crystal	theory	remark	result
Al0.41Hf0.22Sc0.21Si0.16Ox glass	r²SCAN with HSE06's shift	a learned potential made the glass	computed E_Tauc 5.88 eV; n at 633 nm 1.824
La-Hf-O-N glass (cation ratio La:Hf = 61:39, N/(N+O) = 0.28)	r²SCAN with HSE06's shift	a learned potential made the glass	computed E_Tauc 3.34 eV; n at 633 nm 2.263
amorphous Ta52Ti48 oxide	r²SCAN with HSE06's shift	a learned potential made the glass	computed E_Tauc 4.22 eV; n at 633 nm 2.222
Al0.59Si0.22Zr0.19Ox glass	r²SCAN with HSE06's shift	a learned potential made the glass	computed E_Tauc 5.62 eV; n at 633 nm 1.727
Sc-Hf-Zr-O-N glass (cation ratio Sc:Hf:Zr = 37:35:28, N/(N+O) = 0.12)	r²SCAN with HSE06's shift	a learned potential made the glass	computed E_Tauc 4.16 eV; n at 633 nm 2.227
B0.56Si0.23Ca0.21Ox glass	r²SCAN with HSE06's shift	a learned potential made the glass	computed E_Tauc 6.96 eV; n at 633 nm 1.550
Si-B-Al-O-N glass (cation ratio Si:B:Al = 59:21:20, N/(N+O) = 0.33)	r²SCAN with HSE06's shift	a learned potential made the glass	computed E_Tauc 5.54 eV; n at 633 nm 1.672
amorphous Si71B24P5 oxide	r²SCAN with HSE06's shift	a learned potential made the glass	computed E_Tauc 8.03 eV; n at 633 nm 1.463
Ba0.4Zr0.34Si0.26Ox glass	r²SCAN with HSE06's shift	a learned potential made the glass	computed E_Tauc 5.46 eV; n at 633 nm 1.850
Al0.57Ti0.37Zr0.06Ox glass	r²SCAN with HSE06's shift	a learned potential made the glass	computed E_Tauc 4.24 eV; n at 633 nm 2.009
Y0.51Hf0.38Ta0.11Ox glass	r²SCAN with HSE06's shift	a learned potential made the glass	computed E_Tauc 5.34 eV; n at 633 nm 2.021
amorphous As30Ge29Se41	r²SCAN with HSE06's shift	a learned potential made the glass; this method failed a lab check: Tauc gap, between like materials	computed E_Tauc 1.19 eV
Hf0.59Al0.41Ox glass	r²SCAN with HSE06's shift	a learned potential made the glass	computed E_Tauc 5.63 eV; n at 633 nm 1.979
amorphous Hf53Mg47 oxide	r²SCAN with HSE06's shift	a learned potential made the glass	computed E_Tauc 5.53 eV; n at 633 nm 1.943
germanium-arsenic-selenium glass (20 at.% Ge, 40 at.% As and 40 at.% Se)	r²SCAN with HSE06's shift	a learned potential made the glass; this method failed a lab check: Tauc gap, between like materials	computed E_Tauc 1.25 eV
Hf-Al-O-N glass (cation ratio Hf:Al = 90:10, N/(N+O) = 0.14)	r²SCAN with HSE06's shift	a learned potential made the glass	computed E_Tauc 4.11 eV; n at 633 nm 2.173
As–Sb–Te–Se glass (29 at.% As, 22 at.% Sb, 19 at.% Te and 30 at.% Se)	r²SCAN with HSE06's shift	a learned potential made the glass; this method failed a lab check: Tauc gap, between like materials	computed E_Tauc 0.977 eV
amorphous Zr60Sr40 oxide	r²SCAN with HSE06's shift	a learned potential made the glass	computed E_Tauc 5.29 eV; n at 633 nm 2.001
Si-B-Mg-O-N glass (cation ratio Si:B:Mg = 70:16:14, N/(N+O) = 0.22)	r²SCAN with HSE06's shift	a learned potential made the glass	computed E_Tauc 5.84 eV; n at 633 nm 1.612
Ge–As–S glass (41 at.% Ge, 28 at.% As and 31 at.% S)	r²SCAN with HSE06's shift	a learned potential made the glass; this method failed a lab check: Tauc gap, between like materials	computed E_Tauc 0.764 eV
La0.63Zr0.16Hf0.12Ti0.09Ox glass	r²SCAN with HSE06's shift	a learned potential made the glass	computed E_Tauc 4.72 eV; n at 633 nm 2.096
Si-Mg-O-N glass (cation ratio Si:Mg = 70:30, N/(N+O) = 0.34)	r²SCAN with HSE06's shift	a learned potential made the glass	computed E_Tauc 5.25 eV; n at 633 nm 1.705
Si-B-O-N glass (cation ratio Si:B = 73:27, N/(N+O) = 0.35)	r²SCAN with HSE06's shift	a learned potential made the glass	computed E_Tauc 5.23 eV; n at 633 nm 1.629
Hf0.57Ta0.37Zr0.06Ox glass	r²SCAN with HSE06's shift	a learned potential made the glass	computed E_Tauc 4.94 eV; n at 633 nm 2.078